DFT (r2SCAN) run on Ge3Si3N8 (space group P-6) finished: calculated widest DOS gap near the Fermi level EF = 3.584 eV, calculated E_LUMO − E_HOMO = 3.584 eV
BLYP run on (0001) hexagonal vanadium disilicide surface, 10.5 Å film finished: N(E) within ~0.2 eV of EF = 0.622 states/eV per atom, spin polarisation near the Fermi level = -9.07 %, largest atomic spin magnetic moment = 1.159 μ_B
DFT (PBEsol) run on PdNiGeSi (space group P21/m), (010) surface, 6.9 Å film finished: E_surf = 1.63 J/m²
DFT (PBE) run on Mo2WZr3N6 (space group R3), Hf_Zr center (site 2 of 3), 16.7% Hf finished: N(E) within ~0.4 eV of EF = 0.257 states/eV per atom
PBE+D3(BJ) run on gallium(II) sulfide (space group R3m), atomically thin sheet, 1 layer finished: cleaving energy = 0.30 J/m²
DFT (LDA) run on TiTe2 (space group R3m), sheet, 4 layers (remark: doubtful) finished: N(E) within ~0.2 eV of EF = 0.552 states/eV per atom
SevenNet-l3i5 (machine-learned potential) run on β-aluminum fluoride, Sn_Al center (site 1 of 2), 1 in 6 finished: substitution energy = 6.00 eV
MACE-MPA-0 (machine-learned potential) run on Si3Ge (space group P-4m2) finished: ω_max(Γ) of the simulation cell = 396.9 1/cm, ΔH_mix from the Fd-3m end members Ge and Si = 13.41 meV/atom
hybrid DFT (HSE06) run on Cs2SnI6 (space group Fm-3m) finished: calculated widest DOS gap near the Fermi level EF = 2.449 eV, calculated E_LUMO − E_HOMO = 1.012 eV
PET-OMat-S (machine-learned potential) run on Ni9PtFe2 (space group P4/mmm) finished: GH = 90.99 GPa, modulus of elasticity (Hill average) = 234.8 GPa, second-order elastic constant C11 = 260.0 GPa, second-order elastic constant C12 = 149.5 GPa, second-order elastic constant C13 = 149.0 GPa, second-order elastic constant C33 = 262.0 GPa
DFT (PBEsol) run on (100) AlMgB4 surface (space group Immm), 9.1 Å film finished: N(E) within ~0.2 eV of EF = 0.193 states/eV per atom
DFT (PBE) run on (100) TiZrSr2O6 surface (space group I4/m), 11.2 Å film (remark: doubtful: it includes the strain energy of another functional's geometry) finished: E_surf = 0.94 J/m²
SevenNet-0 (machine-learned potential) run on NiRuSi2 (space group Pmn21) (remark: without LO-TO splitting) finished: ω_max(Γ) = 367 1/cm
DFT (LDA) run on GeSi2 (space group P3m1) (remark: doubtful: it includes the strain energy of another functional's geometry) finished: formation energy per atom = 0.01 eV per atom
DFT (LDA) run on 2H-aluminum nitride, H_i^{0} center, 48-atom cell, Al-rich (remark: doubtful: it includes the strain energy of another functional's geometry) finished: formation energy E_f = 2.56 eV
DFT (r2SCAN) run on lithium-intercalated graphite (LiC6), (10-10) facet, 11.2 Å film finished: N(E) within ~0.2 eV of EF = 0.255 states/eV per atom
hybrid DFT (HSE06) run on Al5P3Sb2 (space group Cm) finished: calculated E_gap = 1.38 eV
HSE06@PBE run on barium chloride, (10-10)-oriented film, about 14 Å thick, with I for the outermost Cl finished: VBM depth below vacuum = 7.07 eV
MACE-MPA-0 (machine-learned potential) run on Pt3Pa (space group P63/mmc) (remark: without LO-TO splitting) finished: ω_max(Γ) = 147 1/cm
PBE+D3(BJ) run on GaAl2B3N3As3 (space group P-62m) finished: bulk modulus K = 79 GPa
DFT (PBEsol) run on B20 MnSi (space group P213), (001) surface, 4.5 Å film finished: E_vac − EF = 4.48 eV
SCAN run on (010) Ga2InAs3 surface (space group Imm2), 12.5 Å film (remark: doubtful: it includes the strain energy of another functional's geometry) finished: E_surf = 0.68 J/m²
DFT (r2SCAN) run on orthorhombic copper germanium selenide (space group Imm2) finished: N(E) within ~0.2 eV of EF = 0.124 states/eV per atom
DFT (PBE) run on Mn2Na2CS (space group P4mm), C_S^{0} center, 24-atom cell, from the pure elements (remark: doubtful: it includes the strain energy of another functional's geometry) finished: formation energy E_f = 1.52 eV